First-principles data

| Compound | System | Method | Remark | Result |
|---|---|---|---|---|
| vacuum-separated Hf0.5Zr0.5O2 (100) slab containing 8 cation planes and constructed from the tetragonal structure (space group P42/nmc) | indexed on a 3.6 × 3.6 × 5.2 Å cell, Hf and Zr in alternate planes, at -3% biaxial strain, bare | r²SCAN+rVV10 | not checked against measurements; the film left that phase as it relaxed, and what it became depends on the search | surface excess energy per unit area, averaged over both sides and referenced to the equally strained crystal 1.660 J m-2; energy above the unstrained bulk P21/c phase 575.4 meV per cation; absolute electrostatic potential energy difference between the vacuum regions on either side of the slab 0.19 eV |
| free-standing (101) slab of polar orthorhombic (Pca21) ZrO2 with 8 cation layers | polar axis c, bare | PBEsol on r²SCAN+rVV10 geometries | not checked against measurements; includes the effect of the field from its faces' net charge; it may have no barrier to the lower form; only metastable | slab energy in excess of the bulk crystal divided by the total area of both surfaces 1.784 J m-2; ΔE_tot w.r.t. the bulk P21/c phase 568.3 meV per cation |
| Pmn21-HfO2 (polar orthorhombic) as a freestanding (101) slab 8 cation layers thick | indexed on a 3.4 × 5.1 × 3.8 Å cell, bare, faces named by its polarization as cut | LDA on r²SCAN+rVV10 geometries | not checked against measurements; the film left that phase as it relaxed, and what it became depends on the search | slab energy in excess of the bulk crystal divided by the total area of both surfaces 2.001 J m-2; ΔE_tot w.r.t. the bulk P21/c phase 509.0 meV per cation; vacuum level difference between the polar faces (positive minus negative) 0.05 eV |